When amorphous Ga–Sb–Te–Se (17 at.% Ga, 15 at.% Sb, 62 at.% Te and 6 at.% Se) is calculated with r2SCAN+rVV10 (remark: a learned potential made the glass), the mass density (ρ) is 5.59 g/cm3.
When amorphous Si55Ta45 oxynitride with 8% N is calculated with a learned potential, the mass density (ρ) is 4.461 g/cm3, the atomic density is 64.481 atoms/nm³ and the average cation coordination number is 4.522.